First-principles data

## CuIn$_2$Bi$_2$ (space group C2/c, monoclinic), neutral In$_{\mathrm{i}}$, 30-atom cell, from the pure elements
PET-OMAD-S (machine-learned potential) results
formation energy: 0.99 eV

## SrMg$_2$In$_9$ (space group P4/mmm, tetragonal), neutral Mg$_{\mathrm{In}}$ (site 4 of 4), 24-atom cell, from the pure elements
vdW-DF3-opt1 results
remark: doubtful: it includes the strain energy of another functional's geometry
formation energy: -0.02 eV

## ordered Cd$_{0.2}$Hg$_{0.6}$Zn$_{0.2}$Se (space group Imm2, orthorhombic), neutral Zn$_{\mathrm{Hg}}$ (site 1 of 3), 30-atom cell, from the pure elements
r2SCAN+SOC results
remark: doubtful: it includes the strain energy of another functional's geometry
formation energy: -1.04 eV

## Pb$_6$S$_3$Se$_2$Te (space group P$\bar{3}$m1, trigonal), neutral V$_{\mathrm{Se}}$, 36-atom cell, from the pure elements
r2SCAN+rVV10 results
formation energy: 2.53 eV